Computed values

monolayer MoS2 on Ta(111) by r2SCAN+rVV10 with HSE06 band edges (remark: the sheet didn't stay whole; this method failed a lab check: a barrier's change between two contacts, against spectra) → n-SBH 0.610 eV, p-SBH 1.47 eV
Fm-3m Cu(111) on top of Fm-3m CaF2(111) by r2SCAN+rVV10 with HSE06 band edges (remark: this method failed a lab check: a barrier's change between two metals on one substrate) → n-SBH 3.88 eV, p-SBH 5.61 eV
Pd2Si deposited on AlAs(110) by r2SCAN with HSE06 band edges (remark: this method failed a lab check: a barrier's change between two contacts on one III–V crystal; this method failed a lab check: a barrier's change between two nitrides or other such compounds on Si or Ge) → n-SBH 1.03 eV, p-SBH 0.967 eV
Pnma SrRuO3(010) on top of F-43m BeTe(100), lattice match 2 by r2SCAN+rVV10 with HSE06 band edges (remark: this method failed a lab check: a barrier's change between two metals on one substrate) → n-SBH 1.85 eV, p-SBH 0.537 eV
Pm-3n Mo3Si(111) on top of P-3m1 CaZn2P2(0001) by r2SCAN+rVV10 with HSE06 band edges (remark: this method failed a lab check: a barrier's change between two metals on one substrate) → n-SBH 0.818 eV, p-SBH 0.678 eV
monolayer MoTe2 on WSi2(110) by r2SCAN+rVV10 with HSE06 band edges (remark: this method failed a lab check: a barrier's change between two contacts, against spectra) → n-SBH 0.562 eV, p-SBH 0.814 eV
Fm-3m VH2(111) on top of P6_3mc AlN(0001)A, lattice match 3 by r2SCAN+rVV10 with HSE06 band edges (remark: this method failed a lab check: a barrier's change between two metals on one substrate) → n-SBH 2.16 eV, p-SBH 3.48 eV
Fd-3m TiW(110) [bcc (110)] on top of F-43m BN(110) by r2SCAN+rVV10 with HSE06 band edges (remark: this method failed a lab check: a barrier's change between two metals on one substrate) → n-SBH 3.14 eV, p-SBH 2.65 eV
Fm-3m CoSi2(110) on top of P6_3mc CuI(11-20) by r2SCAN+rVV10 with HSE06 band edges (remark: this method failed a lab check: a barrier's change between two metals on one substrate) → n-SBH 1.95 eV, p-SBH 0.641 eV
Pnma NiSi(011) on top of Fm-3m CdF2(111) by r2SCAN+rVV10 with HSE06 band edges (remark: this method failed a lab check: a barrier's change between two metals on one substrate) → n-SBH 0.0109 eV, p-SBH 5.21 eV
I4/mmm In(101) on top of P-43m Cu3TaSe4(110) by r2SCAN+rVV10 with HSE06 band edges (remark: this method failed a lab check: a barrier's change between two metals on one substrate) → n-SBH 0.911 eV, p-SBH 1.48 eV
Fm-3m ScS(100) on top of Fm-3m Li3Sb(100) by r2SCAN+rVV10 with HSE06 band edges (remark: this method failed a lab check: a barrier's change between two metals on one substrate) → n-SBH 0.713 eV, p-SBH 0.315 eV
CoSi2 on Si(001) by r2SCAN with HSE06 band edges → n-SBH 0.611 eV, p-SBH 0.508 eV; vs measured: CoSi2 on Si: Schottky barrier for electrons = 0.64 eV (n-type, (100) and (111) substrates, I-V), Schottky barrier for holes = 0.42 eV (film, (110) face, epitaxial (110) silicide, tentatively 8-fold interface)
Pm-3m Ti3AlN(110) on top of R-3c GaF3(10-14) by r2SCAN+rVV10 with HSE06 band edges (remark: this method failed a lab check: a barrier's change between two metals on one substrate) → n-SBH 1.19 eV, p-SBH 6.57 eV
P6_3/mmc Dy(0001) on top of Fm-3m SrF2(111) by r2SCAN+rVV10 with HSE06 band edges (remark: this method failed a lab check: a barrier's change between two metals on one substrate; 4f levels left out) → n-SBH 1.34 eV, p-SBH 7.73 eV
Pm-3m ScRh3(100) on top of I-4 Cu2ZnSnS4(100) by r2SCAN+rVV10 with HSE06 band edges (remark: this method failed a lab check: a barrier's change between two metals on one substrate) → n-SBH 0.532 eV, p-SBH 0.797 eV